Relaxed structures from a DFT study of these cases:
- the etch step (*Si)2(*SiF)SiF + F(g) → (*Si)(*SiF)SiF2 + *Si• (F• breaking the Si-Si back bond) on Si(100)-(2×1), with one F on each dimer atom
- the etch step F(g) → F (on its neighbour Si), with the surface's Si-Si parted (the first reaction of F• near the Si-Si back bond of (*Si)2(*SiF)SiF) on Si(100)-(2×1), with one F on each dimer atom

They can include metastable forms and reference structures, such as a clean host or a free molecule. Learned potentials proposed many of the starting structures, and made any amorphous part.

A slab (F9H16Si56, net moment 1 μB), relaxed in r2SCAN+rVV10 with the first 32 atoms held:
81
Lattice="10.8715 0 0 0 10.8715 0 0 0 25" pbc="T T F"
H 0.806 0.806 6.004
H 6.24 0.804 6
H 1.912 1.912 6.004
H 7.35 1.914 6
H 3.523 3.523 6.004
H 8.957 3.522 6
H 4.63 4.63 6.004
H 10.068 4.632 6
H 0.804 6.24 6
H 6.241 6.241 6.004
H 1.914 7.35 6
H 7.348 7.348 6.004
H 3.522 8.957 6
H 8.959 8.959 6.004
H 4.632 10.068 6
H 10.066 10.066 6.004
Si 0 0 6.927
Si 5.436 0 6.927
Si 2.718 2.718 6.927
Si 8.154 2.718 6.927
Si 0 5.436 6.927
Si 5.436 5.436 6.927
Si 2.718 8.154 6.927
Si 8.154 8.154 6.927
Si 4.077 1.359 8.286
Si 9.513 1.359 8.286
Si 1.359 4.077 8.286
Si 6.795 4.077 8.286
Si 4.077 6.795 8.286
Si 9.513 6.795 8.286
Si 1.359 9.513 8.286
Si 6.795 9.513 8.286
Si 8.131 0.02 9.643
Si 5.45 2.697 9.64
Si 10.857 2.738 9.649
Si 8.188 5.41 9.647
Si 2.695 5.455 9.643
Si 0.017 8.13 9.64
Si 5.418 8.169 9.641
Si 2.731 10.866 9.64
Si 1.363 1.37 10.95
Si 4.062 4.064 10.927
Si 6.799 6.786 10.923
Si 9.506 9.503 10.925
Si 4.077 9.525 11.047
Si 6.787 1.36 11.066
Si 9.536 4.081 11.088
Si 1.355 6.794 11.069
Si 5.423 5.42 12.237
Si 10.864 10.863 12.246
Si 2.721 2.727 12.297
Si 8.149 8.145 12.259
Si 8.145 2.725 12.45
Si 2.7 8.184 12.432
Si 0.027 5.444 12.505
Si 5.429 10.863 12.457
Si 4.187 6.821 13.611
Si 9.539 1.283 13.694
Si 4.02 1.392 13.743
Si 6.733 4.147 13.714
Si 9.451 6.854 13.742
Si 6.841 9.447 13.725
Si 1.292 9.574 13.73
Si 1.44 4.021 13.799
Si 2.19 0.504 14.948
Si 0.444 2.189 14.92
Si 7.636 5.945 14.937
Si 5.919 7.649 14.938
Si 10.359 8.664 14.937
Si 8.641 10.368 14.928
Si 5.055 3.111 14.983
Si 3.076 4.356 15.507
F 3.174 5.78 16.217
F 2.573 0.098 16.447
F 5.663 2.563 16.362
F 10.811 2.558 16.393
F 8.012 5.541 16.44
F 5.506 8.046 16.429
F 10.749 8.279 16.441
F 8.253 10.77 16.427
F 2.555 3.407 16.691

A slab (F9H16Si56, net moment 1 μB), relaxed in r2SCAN+rVV10 with the first 32 atoms held:
81
Lattice="10.8715 0 0 0 10.8715 0 0 0 25" pbc="T T F"
H 0.806 0.806 6.004
H 6.24 0.804 6
H 1.912 1.912 6.004
H 7.35 1.914 6
H 3.523 3.523 6.004
H 8.958 3.522 6
H 4.63 4.63 6.004
H 10.068 4.632 6
H 0.804 6.24 6
H 6.241 6.241 6.004
H 7.348 7.348 6.004
H 1.914 7.35 6
H 3.522 8.958 6
H 8.959 8.959 6.004
H 4.632 10.068 6
H 10.066 10.066 6.004
Si 0 0 6.927
Si 5.436 0 6.927
Si 2.718 2.718 6.927
Si 8.154 2.718 6.927
Si 0 5.436 6.927
Si 5.436 5.436 6.927
Si 2.718 8.154 6.927
Si 8.154 8.154 6.927
Si 4.077 1.359 8.286
Si 9.513 1.359 8.286
Si 1.359 4.077 8.286
Si 6.795 4.077 8.286
Si 4.077 6.795 8.286
Si 9.513 6.795 8.286
Si 1.359 9.513 8.286
Si 6.795 9.513 8.286
Si 8.131 0.02 9.643
Si 5.45 2.697 9.64
Si 10.857 2.737 9.649
Si 8.188 5.411 9.646
Si 2.695 5.455 9.643
Si 0.017 8.13 9.64
Si 5.418 8.169 9.641
Si 2.732 10.866 9.64
Si 1.363 1.37 10.949
Si 4.062 4.064 10.928
Si 6.799 6.786 10.923
Si 9.506 9.503 10.924
Si 4.077 9.524 11.047
Si 6.786 1.36 11.066
Si 9.536 4.081 11.088
Si 1.355 6.794 11.07
Si 5.422 5.422 12.238
Si 10.864 10.863 12.245
Si 2.721 2.728 12.297
Si 8.148 8.145 12.259
Si 8.145 2.725 12.45
Si 2.702 8.181 12.433
Si 0.027 5.443 12.505
Si 5.429 10.863 12.457
Si 4.18 6.811 13.618
Si 9.54 1.283 13.693
Si 4.02 1.393 13.743
Si 6.733 4.148 13.714
Si 9.45 6.854 13.741
Si 6.841 9.447 13.725
Si 1.292 9.573 13.728
Si 1.439 4.021 13.8
Si 2.19 0.504 14.947
Si 0.443 2.189 14.919
Si 7.635 5.946 14.936
Si 5.917 7.648 14.936
Si 10.359 8.664 14.935
Si 8.642 10.368 14.926
Si 5.055 3.113 14.984
Si 3.075 4.359 15.507
F 3.168 5.777 16.231
F 2.573 0.097 16.445
F 5.663 2.561 16.36
F 10.809 2.556 16.392
F 8.014 5.541 16.438
F 5.508 8.047 16.428
F 10.749 8.279 16.439
F 8.255 10.77 16.425
F 2.555 3.401 16.686
